DFT results

rock salt Al0.67Sc0.33N with Ti on 4.17% of the cation sites and C on 4.17% of the anion sites, stress-free, one quasi-random Al30Sc16Ti2C2N46 cell by LDA (remark: not checked against measurements) → lattice constant a 4.191 Å
amorphous SiO2 with a free OH density of 1.4 nm⁻², etch step (*O)3SiF + HF(g) → (*O)2SiF2 + *OH (HF breaking the Si-O back bond, with a neighbouring group of the surface as the proton's relay), attack on the 1.62 Å bond of the Si with pre-reaction bonds to F (1.58 Å) and O (1.62, 1.64, 1.66 Å), in a cell of 1.45 nm² by r2SCAN+rVV10 (remark: this method missed its lab check on barriers; one patch of a glass that a learned potential made; one site of one small amorphous model; the surface is metastable, as it has a lower form) → activation barrier (from the adsorbed state) 1.55 eV, transition-state energy (relative to the separated reactants) 1.10 eV, reverse barrier 2.38 eV
AlN(10-10) surface with each top-layer Al capped by one NH2 and each top-layer N by one H, gain peak (mostly the N-H stretch of hydrogen-bonded NH bonded to Al and Hf) in the infrared difference spectrum (after less before, reacting groups only, field normal to the surface, 20 cm-1 line width) of the step N-H* + HfCl4 → N-HfCl3* + HCl, cell area 0.9 nm² by r2SCAN+rVV10 (remark: not checked against measurements; noisy force constants; the product may have lower forms) → infrared intensity gained (per cell, as that of one line of the same height) 13 km/mol
Nd-doped polar orthorhombic HfO2 (Pca2₁) with Nd on 12.5% of cation sites and charge-compensating vacancies on 3.12% of O sites, zero pressure, one Hf28Nd4O62 SQS by HSE06 (remark: the polar phase is strongly distorted) → mean static permittivity (at fixed strain) 24.2, static permittivity along the long axis a (at fixed strain) 20.2, static permittivity along b (at fixed strain) 25.4, static permittivity along the polar axis c (at fixed strain) 27.1
zircon-type hafnium(IV) silicate, H(i), charge 0, spin 1/2, about C2 symmetry, nucleus: O with 1 Si at 1.64 Å and 2 Hf at 2.12 to 2.29 Å, 1.92 Å from the atom with the most spin, mean of 2 alike by HSE06 (remark: this charge is never the stable one) → principal ¹⁷O hyperfine value (smallest in size) -32.7 MHz, principal ¹⁷O hyperfine value (middle in size) -33.4 MHz, principal ¹⁷O hyperfine value (largest in size) -92.7 MHz, core-polarization part of the isotropic ¹⁷O hyperfine coupling 16.0 MHz
the reaction Mo(NH)F* → MoNF* + H* on Mo/N-terminated β-Mo2N(001) by rev-vdW-DF2 → N-H distance in the transition state (breaking bond) 1.50 Å, magnitude of the transition state's imaginary frequency (rigid slab) 1317 cm-1, net Bader charge on the adsorbate in the transition state -0.88 e, zero-point correction to the forward barrier -0.16 eV
the gas-phase dissociative electron attachment e⁻ + GeH(NH2)2 → GeH(NH2) + NH2⁻ by ωB97M-V//ωB97X-D3(BJ) (remark: not checked against measurements) → thermochemical threshold energy at 0 K 1.12 eV
gaseous SnHMe2, name: hydridodimethyltin by ωB97M-V//ωB97X-D3(BJ) (remark: not checked against measurements) → vertical ionization energy 7.51 eV, adiabatic ionization energy 6.65 eV, vertical electron affinity 0.95 eV, adiabatic electron affinity 1.60 eV, anion vertical detachment energy 2.01 eV
pristine aluminum (111) substrate, O atom (in CO; bonded to C) of the adsorbed product of the step Mo(CO)6 → Mo(CO)5* + CO*, coverage = 0.91/nm2 by PBEsol ΔSCF on r2SCAN+rVV10 geometries (remark: not checked against measurements; the product may have lower forms) → core-level O 1s binding-energy shift (relative to O bonded to C in gaseous hexacarbonylmolybdenum, after adding the adsorbate-free surface's work function) -3.04 eV
O-covered Rh(100) at a coverage of 7.0 O atoms/nm², starting from the clean surface, reaction 1/2 O2(g) → O(surface), 1.15 nm² surface cell by RPBE//r2SCAN+rVV10 (remark: r2SCAN+rVV10 missed its lab check) → mean reaction energy (from zero up to this coverage) -1.59 eV, mean reaction energy (from 3.5 per nm² up to this coverage) -1.48 eV
Hf0.5Zr0.5O2 with tungsten on 6.25% of its cation sites and charge-compensating vacancies on 3.12% of its cation sites, in the polar orthorhombic Pca2_1 phase, stress-free, one Zr15Hf14W2O64 SQS, homogeneous ferroelectric reversal, oxygen shifting across the cation planes via the Pbcm phase by HSE06 on r2SCAN+rVV10 geometries (remark: not checked against measurements) → switching barrier 169.4 meV per formula unit
Co solutes at the symmetric Σ11 (332)[1-10] tilt boundary in fcc Cu, dopant on Cu site, 3.34 dopant atoms/nm² by LDA + Landauer transport (remark: the same calculation in r2SCAN missed its lab check on pure metals' clean boundaries; the solute hardly binds there; the solute's site lies off the boundary plane; what a magnetic solute adds depends strongly on the functional; may not be converged) → specific resistance of one spin channel alone (spin up) 0.398 fΩ m², specific resistance of one spin channel alone (spin down) 0.933 fΩ m²
single interstitial Mg atom in a-In2O3, charge state +2, averaged over the lowest-energy site in each cell by r2SCAN (remark: a learned potential made the glass) → Bader charge of Mg 1.74 e, net spin moment 0 μB
an adlayer of CH3O on Ir(211), 1.09 nm² cell by optB88-vdW//rev-vdW-DF2 → mean formation energy per adsorbate (9.1 per nm², against CH4(g), H2O(g) and H2(g)) 0.89 eV, mean formation energy per adsorbate (11.0 per nm², against CH4(g), H2O(g) and H2(g)) 1.24 eV
an adlayer of atomic Br on Al-terminated Al3Ta(110), 1.4 nm² cell by rev-vdW-DF2 (remark: the surface itself rearranges; may be far too high, as forms that rebuild the surface were set aside) → work function (7.9 per nm²) 4.97 eV, mean Bader charge per adsorbate (7.9 per nm²) -0.77 e, work function (8.6 per nm²) 5.11 eV, mean Bader charge per adsorbate (8.6 per nm²) -0.76 e, work function (10.0 per nm²) 5.41 eV, mean Bader charge per adsorbate (10.0 per nm²) -0.76 e
pseudomorphic Au on bare TiN(111), ending in Ti by PBEsol (remark: the same calculation in r2SCAN+rVV10 missed its lab check on wetting; the slab's magnetism may be an artefact) → energy per atom to add monolayer 1 from the unstrained bulk metal (negative if it wets) -1.00 eV, energy per atom to add monolayer 2 from the unstrained bulk metal -0.06 eV, energy per atom to add monolayer 3 from the unstrained bulk metal 0.11 eV, change in surface energy from the first monolayer, against the bulk metal -2.06 J/m², binding energy per atom of the first monolayer against free atoms (positive if bound) 4.73 eV
amorphous MoO3 surface bearing 4.1 OH groups per square nanometer, a model of the native oxide on Mo metal, reaction Ru(tmm)(CO)3 → Ru(tmm)(CO)2* + CO (Ru(tmm)(CO)3 = tricarbonyl(trimethylenemethane)ruthenium) at a full inhibitor layer of acetic acid (bound by AcOH + OH* → C2H3O2* + H2O; 4.1 per nm²), less one molecule per cell,, 1.46 nm² supercell by rev-vdW-DF2//r2SCAN+rVV10 (remark: not checked against measurements; a structure isn't fully relaxed; from a constrained structure, not a true saddle; one patch of a glass that a learned potential made; the reference layer relaxed to a lower form) → transition-state energy (relative to the separated reactants) 1.27 eV, activation barrier (from the adsorbed state) 1.75 eV, shift of the transition-state energy by the inhibitor (inhibited less uninhibited surface, each at its best site) 0.06 eV
gaseous GaCl2(NMe2), name: dichloro(dimethylamido)gallium by ωB97X-D3(BJ) → Hirshfeld charge on the Ga atom 0.54 e, Hirshfeld charge on each Cl atom -0.20 e, Hirshfeld charge on the dimethylamido ligand -0.13 e
Si–O bond cleavage in Si(OH)3-OSn(OH)3 (tin silicate cluster model) by HF with H3O⁺ in aqueous solution, reactants plus 3 explicit H2O, preformed etchant complex conc. 1 M, associative mechanism by r2SCAN-D4/SMD//B3LYP-D4 (remark: this method missed its lab check; includes the metal's uptake of water; the metal may hold too few waters; forms with a further bridge, which can be much lower, were left out) → Gibbs energy of the reactant complex relative to the separated reactants (25 °C) -70.6 kJ/mol, Gibbs energy of the first transition state relative to the separated reactants (Si-F forms and H transfer, 25 °C) -27.2 kJ/mol, Gibbs energy of the first intermediate relative to the separated reactants (adduct, 25 °C) -41.8 kJ/mol, Gibbs energy of the second transition state relative to the separated reactants (2 H transfers, 25 °C) -38.2 kJ/mol, Gibbs energy of the second intermediate relative to the separated reactants (adduct, 25 °C) -59.3 kJ/mol, Gibbs energy of the third transition state relative to the separated reactants (Si-O breaks, 25 °C) -41.1 kJ/mol
Y-doped polar orthorhombic HfO2 (Pca2₁) with Y on 6.25% of cation sites and charge-compensating vacancies on 1.56% of O sites, (001)-oriented film at +1% biaxial strain, single Hf30Y2O63 special quasirandom structure by r2SCAN (remark: not checked against measurements) → calculated band gap (counting any defect levels) 3.9 eV
gaseous MgH(OiPr), name: hydrido(isopropoxo)magnesium by binary-encounter-Bethe (BEB) theory on Hartree-Fock orbitals with an ωB97M-V threshold (remark: not checked against measurements) → total electron-impact ionization cross section at 70 eV 13.2 Å², total electron-impact ionization cross section at 100 eV 12.8 Å², total electron-impact ionization cross section at 200 eV 10.1 Å², total electron-impact ionization cross section at 500 eV 5.86 Å², total electron-impact ionization cross section at 1000 eV 3.54 Å²
gas-phase ion-pair formation e⁻ + BHEt → BH⁻ + C2H5⁺ + e⁻ by r2SCAN-D4//ωB97X-D3(BJ) (remark: not checked against measurements) → thermochemical threshold energy at 0 K 11.49 eV
wz-ZnO with a cation-site Ca concentration of 41.7%, zero pressure, one Zn28Ca20O48 SQS by r2SCAN (remark: the same calculation in r2SCAN+rVV10 missed its lab check) → optical permittivity perpendicular to c 3.72, optical permittivity along c 3.70
tungsten silicide [I4/mmm, tetragonal], In(Si), chemical-potential range limited by precipitation of the pure elements or by vacancies forming spontaneously, without other compounds as competing phases by r2SCAN (remark: not checked against measurements; may not be converged with the cell's size) → solution energy (W-rich, In from bulk In) 1.87 eV, solution energy (Si-rich, In from bulk In) 2.34 eV